[PET-OMat-S (machine-learned potential)] triclinic WCr₅ in P-1, No. 2: arithmetic mean of the Voigt and Reuss shear moduli = 114.6 GPa, E_Hill = 294.0 GPa, polycrystalline Poisson's ratio ν (Hill average) = 0.283, longitudinal wave velocity of the polycrystalline aggregate = 6.186 km/s, shear sound speed (polycrystalline) = 3.404 km/s, θD from elastic constants = 487.7 K
[r2SCAN+D3(BJ)] triclinic BiI₂Br in P1, No. 1: arithmetic mean of the Voigt and Reuss shear moduli = 5.61 GPa, E_Hill = 14.24 GPa, enthalpy of mixing ΔH_mix from the R-3 end members BiBr₃ and BiI₃ = 5.219 meV per atom, polycrystalline Poisson's ratio ν (Hill average) = 0.270
[GGA-PBEsol] cubic Rb₂ZrBr₆ in Fm-3m, No. 225: arithmetic mean of the Voigt and Reuss shear moduli = 6.64 GPa, E_Hill = 16.96 GPa, C11 = 19.02 GPa, C12 = 9.59 GPa, C44 = 8.34 GPa, polycrystalline Poisson's ratio ν (Hill average) = 0.278
[SevenNet-l3i5 (machine-learned potential)] Ca5Mg in P4/mmm (remark: doubtful: it relaxed to a cell whose proportions differ from the given one's by over 8%): arithmetic mean of the Voigt and Reuss shear moduli = 7.47 GPa, E_Hill = 19.67 GPa, C11 = 29.18 GPa, C12 = 10.10 GPa, C13 = 15.75 GPa, C33 = 20.14 GPa
[PET-OMat-S (machine-learned potential)] RhZnBi4 in P4/mmm: arithmetic mean of the Voigt and Reuss shear moduli = 6.66 GPa, E_Hill = 19.22 GPa, C11 = 75.48 GPa, C12 = 58.39 GPa, C13 = 40.45 GPa, C33 = 72.73 GPa
[PET-OMat-S (machine-learned potential)] Cs2NaTiBr6 in Fm-3m: arithmetic mean of the Voigt and Reuss shear moduli = 7.91 GPa, E_Hill = 20.25 GPa, C11 = 28.28 GPa, C12 = 8.91 GPa, C44 = 6.91 GPa, polycrystalline Poisson's ratio ν (Hill average) = 0.280
[PET-OMAD-S (machine-learned potential)] orthorhombic ZrNb₂C₂ in Immm, No. 71: arithmetic mean of the Voigt and Reuss shear moduli = 132.9 GPa, E_Hill = 325.6 GPa, polycrystalline Poisson's ratio ν (Hill average) = 0.225, longitudinal wave velocity of the polycrystalline aggregate = 7.180 km/s, shear sound speed (polycrystalline) = 4.276 km/s, θD from elastic constants = 588.2 K
[PET-OMat-S (machine-learned potential)] rhombohedral CoPd₂Ni in R3m, No. 160: arithmetic mean of the Voigt and Reuss shear moduli = 72.02 GPa, E_Hill = 189.5 GPa, C11 = 284.8 GPa, C12 = 129.1 GPa, C13 = 100.9 GPa, C33 = 306.9 GPa
[PET-OMat-S (machine-learned potential)] ZrCoGe in P4/nmm: arithmetic mean of the Voigt and Reuss shear moduli = 86.63 GPa, E_Hill = 218.2 GPa, C11 = 235.1 GPa, C12 = 96.81 GPa, C13 = 110.7 GPa, C33 = 257.7 GPa
[PET-MAD-S 1.6 (machine-learned potential)] triclinic Y₂P₂TeSe in P-1, No. 2: arithmetic mean of the Voigt and Reuss shear moduli = 36.41 GPa, E_Hill = 92.47 GPa, highest zone-center phonon frequency of the computed cell = 351.9 cm-1, enthalpy of mixing ΔH_mix from the P21/m end members YPSe and YPTe = 23.84 meV per atom, polycrystalline Poisson's ratio ν (Hill average) = 0.270, longitudinal wave velocity of the polycrystalline aggregate = 4.645 km/s
[MACE-MPA-0 (machine-learned potential)] 3R-CuInO₂: arithmetic mean of the Voigt and Reuss shear moduli = 32.07 GPa, E_Hill = 87.60 GPa, C11 = 145.7 GPa, C12 = 64.56 GPa, C13 = 83.16 GPa, C33 = 279.5 GPa
[GGA-PBEsol] orthorhombic ZrPdGe in Pnma, No. 62: arithmetic mean of the Voigt and Reuss shear moduli = 85.70 GPa, E_Hill = 219.5 GPa, polycrystalline Poisson's ratio ν (Hill average) = 0.281, longitudinal wave velocity of the polycrystalline aggregate = 5.606 km/s, shear sound speed (polycrystalline) = 3.096 km/s, θD from elastic constants = 401.6 K